First-principles data

polar orthorhombic (Pca21) HfO2 with Sn on 6.25% of the cation sites ((001) film at +2% biaxial strain, one quasi-random Hf30Sn2O64 cell) was studied in r²SCAN+rVV10, where its average bond length of Sn equals 2.098 Å. gaseous Ti(vinyl)(NMe2)3 (name: tris(dimethylamido)(vinyl)titanium) was studied in G0W0@ωB97X-D3(BJ)//ωB97X-D3(BJ) (remark: not checked against measurements), where its BE of occupied level 1 (levels counted from the highest, degeneracies grouped) equals 8.3 eV, its BE of occupied level 2 (levels counted from the highest, degeneracies grouped) equals 8.4 eV, its BE of occupied level 3 (levels counted from the highest, degeneracies grouped) equals 9.1 eV, its BE of occupied level 4 (levels counted from the highest, degeneracies grouped) equals 9.4 eV, its BE of occupied level 5 (levels counted from the highest, degeneracies grouped) equals 11.0 eV and its BE of occupied level 6 (levels counted from the highest, degeneracies grouped) equals 11.1 eV. Within RPBE//rev-vdW-DF2, the reaction CH* → C* + H* on Al/Cu-terminated θ-CuAl2(101) (remark: not checked against measurements; the surface itself rearranges) is found to have a reaction energy with each species adsorbed separately of 0.29 eV. An O atom (bonded to 2 In and 2 Ga; 3.43 Å from the defect) at an O vacancy (charge +2; the missing O was bonded to 2 In and 1 Ga; nearest metals In at 2.2 Å, In at 2.2 Å, Ga at 2.9 Å, In at 3.1 Å and Ga at 3.2 Å) in amorphous In-Ga mixed oxide with a molar In-to-Ga ratio of 2:1 was studied in r2SCAN meta-GGA (remark: not checked against measurements; a learned potential made the glass; without the cell's charged background, about 0.2 eV higher per unit of positive charge; with the core hole its sign may differ), where its initial-state ΔBE(O 1s) vs. the O mean in the defect-free film equals 0.08 eV and its change in the atom's initial-state O 1s binding energy on introducing the defect equals 0.03 eV.